Computed values

Task: estimate the revPBE0 result for BaSr2As2 (space group P-3m1).
Answer: calculated band gap 2.80 eV

Q: What does SOGGA11 give for SrSn5 (space group P6/mmm)?
A: The lowest optical phonon at the zone centre (negative if imaginary) is 43.21 cm⁻¹.

Q: What does DFT-PBEsol give for Al4NP3 (space group P3m1)?
A: The elastic constant C13 is 59.21 GPa, the elastic constant C33 is 203.8 GPa, the elastic constant C44 is 38.23 GPa, the Poisson's ratio (Hill average) is 0.307, the Vickers hardness (empirical estimate) is 6.548 GPa and the longitudinal speed of sound in a polycrystal is 7.866 km/s.

Q: What does hybrid DFT (HSE06) give for Ca3CdO4 (space group Pm-3m)?
A: The mean electron effective mass is 0.27 m_e.

Task: estimate the DFT (r2SCAN) result for Al4GaN5 (space group Immm).
Answer: volume 8.5 Å³/atom

Q: What does r2SCAN+D3(BJ)-ATM give for HfBC (space group P63/mmc)?
A: The resistivity times mean free path, ρλ (along c) is 6.301 10⁻¹⁶ Ω m².

Q: What does r2SCAN+rVV10 give for Zr3S4Te2 (space group P-3m1) (under biaxial strain of -0.5% in the (0001) plane)?
A: The density of states within about 0.2 eV of the Fermi level is 0.220 states/eV per atom, the energy relative to the unstrained cell is 0.537 meV/atom and the mean in-plane stress, positive in tension is -0.702 GPa.

Q: What does DFT (r2SCAN) give for BeZnS2 (space group P-4m2) (+3% uniaxial strain along [001], other dimensions held)?
A: The energy relative to the unstrained cell is 5.757 meV/atom and the uniaxial stress, positive in tension is 3.891 GPa.

Q: What does MACE-MPA-0 (machine-learned potential) give for Ti2InN (space group P63/mmc)?
A: The volume is 14.6 Å³/atom.

Q: What does rVV10 give for SnTiS2Se2 (space group P3m1)?
A: The lowest optical phonon at the zone centre (negative if imaginary) is 14.53 cm⁻¹.

Q: What does MACE-MPA-0 (machine-learned potential) give for Mn3ZnS2Te2 (space group Pm) (+2.4% shear strain between [001] and [010])?
A: The highest zone-centre vibration of the computed cell is 278.8 cm⁻¹.

Q: What does DFT (r2SCAN) give for RbPbBr3 (rubidium lead tribromide) (space group Pnma)?
A: The highest zone-centre vibration of the computed cell is 150.7 cm⁻¹.